With rev-vdW-DF2, we obtain for Al(Me-amd)(C2H5) adsorbed on Al-terminated NiAl(100) (Me-amd: N,N'-dimethylacetamidinate) a minimum Al(ads)-Al(surf) bond distance of 2.59 Å, a nearest surface Al distance from adsorbate N of 1.98 Å, a nearest surface Al distance from adsorbate C of 2.12 Å, an adsorbate Al–C bond length of 1.99 Å, a longest C–C bond in the adsorbed species of 1.54 Å and an adsorbate Al–N bond length of 2.02 Å.
With rev-vdW-DF2, we obtain for AlCl3 on Al/Ir-terminated IrAl(110) with 3.9 preadsorbed Al atoms/nm² (cell cross-section 1.02 nm^2) (remark: it may split as it lands) a minimum Al(ads)-Al(surf) bond distance of 2.59 Å, a nearest surface Al distance from adsorbate Cl of 2.22 Å and a d_max(Al-Cl) within the adsorbate of 2.51 Å.
Calculations on AlH3(N(CH3)3) adsorbed on Al/Rh-terminated RhAl(110) precovered with 15.8 Al per nm² (cell cross-section 1.01 nm^2) with rev-vdW-DF2 (remark: the surface itself rearranges; an adsorbed state may be short-lived) yield a minimum Al(ads)-Al(surf) bond distance of 2.75 Å, a nearest surface Al distance from adsorbate H of 1.72 Å, an adsorbate Al–N bond length of 2.15 Å, an adsorbate C–N bond length of 1.48 Å and a d_max(Al-H) within the adsorbate of 1.80 Å.
Calculations on Al(CH3CH(CH2)CH3)3 adsorbed on Al/Sc-terminated Al3Sc(111) precovered with 2.0 Me-amd per nm² (2.03 nm² cell, Me-amd: N,N'-dimethylacetamidinate) with rev-vdW-DF2 yield a minimum Al(ads)-Al(surf) bond distance of 2.94 Å, a nearest surface Sc distance from adsorbate Al of 3.09 Å, a nearest surface Sc distance from adsorbate C of 2.55 Å, a d_max(Al-C) within the adsorbate of 2.06 Å and a longest C–C bond in the adsorbed species of 1.56 Å.
Calculations on Al(C2H5) on the (001) face of Al/Cu-terminated η2-CuAl in the b < c < a setting with rev-vdW-DF2 yield a minimum Al(ads)-Al(surf) bond distance of 2.65 Å, a nearest surface Cu distance from adsorbate Al of 2.74 Å, an adsorbate Al–C bond length of 2.00 Å, an adsorbate C–H bond length of 1.10 Å and a C–C bond length in the adsorbate of 1.53 Å.